Calculated properties

Formula	System	Theory	Remark	Enthalpy relative to the P-4m2 phase [meV/atom]
T-yttrium niobate	P = 5 GPa	LAK	doubtful: it includes the strain energy of another functional's geometry	-267.1